Simulation summary

SiTiN2 (R-3m); r2SCAN meta-GGA; D(E) averaged from about 0.4 eV below to about 0.4 eV above E_F 0.199 states/eV per atom
MnSe2 (Pa-3), V_{Mn}× center, simulation box of 24 atoms; DFT (PBEsol); D(E) averaged from about 0.4 eV below to about 0.4 eV above E_F 0.666 states/eV per atom; near-E_F spin polarization -77.88 %; M_tot per cell 9.116 μ_B; maximum atom-resolved spin moment 1.414 μ_B
Hf3SSe2Te3 (P3m1), Se_{S}× center, simulation box of 36 atoms; rev-vdW-DF2; D(E) averaged from about 0.4 eV below to about 0.4 eV above E_F 0.231 states/eV per atom
Al4FeMnMo6 (I4mm); DFT-LDA; D(E) averaged from about 0.4 eV below to about 0.4 eV above E_F 0.744 states/eV per atom; near-E_F spin polarization 1.62 %; maximum atom-resolved spin moment 0.693 μ_B